Calculated properties

We ran r2SCAN meta-GGA on the (110) face of B2 TiBe and found that its work function is 4.1 eV.

We ran r2SCAN meta-GGA on the (211) face of Hf2Ga (#140) and found that its work function is 4.2 eV.

We ran r2SCAN meta-GGA on the (10-17) face of Ti2C (dititanium carbide) (#166) and found that its work function is 3.6 eV.

We ran r2SCAN meta-GGA on the (10-11) surface of TaCu2 (P6/mmm) and found that its work function is 4.4 eV.

When the (100) face of Ti2Pd3 (#63) is calculated with r2SCAN meta-GGA, the work function is 4.8 eV.

When the (100) face of rock-salt yttrium arsenide is calculated with r2SCAN+rVV10, the work function is 4.0 eV.

We ran r2SCAN meta-GGA on the (211) face of B2 TiOs and found that its work function is 3.8 eV.

We ran r2SCAN meta-GGA on the (112) face of ZrMoN2 (#62) and found that its work function is 4.1 eV.